{"compound": "monoclinic CdCuVO4", "space_group": "#8", "method": "r2SCAN meta-GGA", "magnetic moment [Bohr magnetons per atom]": 0.17}
{"compound": "L12 Pt3Ni", "system": "sheared by +2.25% between the [110] and [001] axes", "method": "r²SCAN+rVV10", "remark": "doubtful: the run may have ended in a false, metastable or unconverged electronic or spin state", "magnetic moment [Bohr magnetons per atom]": 0.43}
{"compound": "Fe2Si", "space_group": "P-3m1", "system": "+0.75% shear strain between [0001] and [11-20]", "method": "HSE12s", "magnetic moment [Bohr magnetons per atom]": 1.87}
{"compound": "orthorhombic CuSiSO2", "space_group": "#26", "method": "vdW-DF-C09", "remark": "doubtful: the run may have ended in a false, metastable or unconverged electronic or spin state", "magnetic moment [Bohr magnetons per atom]": 0.00}